Computed values

We ran DFT-r2SCAN on NiInSe₂ (nickel indium selenide) (Cc, monoclinic) and found that its occupied Se 4p band center relative to the Fermi level is -4.42 eV.
When HfTiCSe (P-6m2) is calculated with DFT-r2SCAN, the occupied Se 4p band center relative to the Fermi level is -4.81 eV.